Calculated properties

r2SCAN+U+rVV10 gives the monoclinic copper(II) oxide(10-1) surface [P2_1/c, monoclinic] a surface energy of 1.50 J m⁻².

r²SCAN predicts that orthorhombic ZrSi7 [Cmcm, orthorhombic] has a mean atomic volume of 19.5 Å3/atom.

HSE06 gives cubic Hf3Ag4S8 [P4_332, cubic] a theoretical electronic band gap of 2.07 eV.

r²SCAN gives orthorhombic PtMoSi [Pnma, orthorhombic] a mean atomic volume of 14.4 Å3/atom.

G0W0 with the Bethe-Salpeter equation (from r2SCAN) predicts that hexagonal DyCsSeS [P6_3mc, hexagonal] (remark: estimated for the indirect exciton, with the direct one at 3.94 eV; 4f levels left out) has a theoretical optical bandgap at the G0W0/BSE level of 3.24 eV.

r²SCAN predicts that C at an interstitial site in tetragonal Al7Pd16Ti3Zr3 [P4/mmm, tetragonal] has an E_b of one added C atom of 1.94 eV, a lattice volume expansion due to a single carbon interstitial of 1.0 Å^3 and a total magnetic moment of the cell with one extra C atom relative to the pristine cell of 0.00 μB.

r²SCAN gives the monoclinic Sc2Sr2O5(40-1) surface [C2/m, monoclinic] (remark: perhaps lowered by a distortion) a surface energy of 0.92 J m⁻².

r2SCAN+rVV10 gives trigonal In7NaSb7 [P3m1, trigonal] a magnetic moment per atom of 0.00 Bohr magnetons per atom.

r²SCAN gives tetragonal Ga3NiScCa [I-4m2, tetragonal] an incompressibility of 68 GPa.

r²SCAN gives kyanite (Al2SiO5) [P-1, triclinic] (remark: without LO-TO splitting) a highest phonon wavenumber at q = 0 (without LO–TO splitting) of 1021 cm⁻¹.

r²SCAN gives KVO3·H2O [Pna21] a formation enthalpy of -1.97 eV atom⁻¹.

HSE06 predicts that orthorhombic CoScGe [Pnma, orthorhombic] has a theoretical electronic band gap of 0.00 eV.

RPBE gives rhombohedral Ga2AgTe4 [R-3m, rhombohedral] (remark: on (0001)) a zero-charge potential calculated with the RPBE functional of -0.62 V and an EDL capacitance calculated with the RPBE functional of 10.1 μF/cm².

r²SCAN gives the rhombohedral TiB31CN31(11-20) surface [R3m, rhombohedral] a surface energy of 2.46 J m⁻².

r²SCAN predicts that the (10-12) surface of Hf2TiMo3C6 [P63/mcm] has a work function of 4.02 eV.

r²SCAN predicts that tetragonal TiKON [P4/nmm, tetragonal] has an incompressibility of 87 GPa.

r²SCAN gives monoclinic MnCoSr2Si2O10 [P2_1/c, monoclinic] a crystal density of 4.54 g cm⁻³, a decomposition energy ΔE_d (compound minus competing phases) of 66 meV atom⁻¹ and a cohesive energy of the solid of 5.65 eV atom⁻¹.

r2SCAN+rVV10 gives the triclinic GeSiS3(001) surface [P1, triclinic] a semilocal IP of 5.16 eV and a semi-local DFT electron affinity (EA) of 3.17 eV.

r²SCAN gives double perovskite barium indium tantalate a crystal density of 7.73 g cm⁻³, a decomposition energy ΔE_d (compound minus competing phases) of -71 meV atom⁻¹ and a cohesive energy of the solid of 6.13 eV atom⁻¹.

r²SCAN gives interstitial He in Y5Ni8Cu4 [Imm2] (remark: in a cell of 17 atoms) an E_b of one added He atom of -0.99 eV and a lattice volume expansion due to a single helium interstitial of 3.1 Å^3.

LDA gives the (02-21) surface of Zr2W3Re [R-3m] a surface energy of 3.28 J m⁻².

r²SCAN gives the triclinic CoNi3O6(100) surface [P-1, triclinic] (slab: large) a fluorine adsorption energy calculated with the r²SCAN functional of 0.93 eV.

HSE06 gives trigonal WPN [P3m1, trigonal] a theoretical electronic band gap of 1.09 eV.

r²SCAN gives the rhombohedral Ga6ZnNi4Ge2(0001) surface [R-3m, rhombohedral] (spin polarisation off) a work function of 4.49 eV.